Calculated properties

Formula & Space group & Functional & Result \\
\hline
Pt$_2$MgCa$_2$ & C2/c & r2SCAN & magnitude of e²qQ/h at the Mg site 12.8 MHz; highest Mg NQR frequency 3.76 MHz \\
Cs$_4$H$_2$BrCl & P2/m & r2SCAN+rVV10 & average volume of cesium atoms by Bader partitioning 41.6 Å3; average volume of hydrogen atoms by Bader partitioning 21.9 Å3; average volume of bromine atoms by Bader partitioning 46.0 Å3; average volume of chlorine atoms by Bader partitioning 39.6 Å3 \\
Ca$_3$Cs$_2$F$_8$ & C2/m & r2SCAN shifted to the HSE06 gap & refractive index at 589 nm nearly normal to the bc plane 1.41; 589 nm refractive index for polarization 6° off the c-axis 1.42; b-axis refractive index at 589 nm 1.42 \\
HfScN$_2$ & R$\bar{3}$m & r2SCAN & scandium 3d occupation number per atom 1.6; centre of gravity of the occupied Sc 3d states with respect to the Fermi energy -4.13 eV; hafnium 5d occupation number per atom 2.2; centre of gravity of the occupied Hf 5d states with respect to the Fermi energy -4.87 eV; nitrogen 2p occupation number per atom 4.2; centre of gravity of the occupied N 2p states with respect to the Fermi energy -5.07 eV \\